Ag7Sn (Fm-3m) / r²SCAN+SOC / D(E) averaged from about 0.2 eV below to about 0.2 eV above EF: 0.240 states/eV per atom